Simulation summary

Calculations on Ta_Si in zinc-blende carborundum (q = +1, no scattering by free electrons or holes) with HSE06 (partly with r²SCAN force constants) + T-matrix and Boltzmann transport (remark: the same calculation in r2SCAN missed its lab check on dopants that give free carriers; the defect's scattering is probably a little low; from a small supercell, whose images affect the defect strongly) yield a 300 K lattice thermal conductivity at a defect density of 1E17 cm-3 of 533 W m-1 K-1, a phonon heat conductivity for 1 × 10¹⁸ defects per cubic centimetre at 300 K of 492 W m-1 K-1, a phonon thermal conductivity at 300 K and a defect density of 1 × 10¹⁹ cm⁻³ of 372 W m-1 K-1 and a lattice thermal conductivity at 300 K for a defect concentration of 1 × 10²⁰ cm⁻³ of 169 W m-1 K-1.